Q: What does r²SCAN+rVV10 give for Ce2SeS2 in Immm?
A: The magnetic moment is 0.00 μB/atom.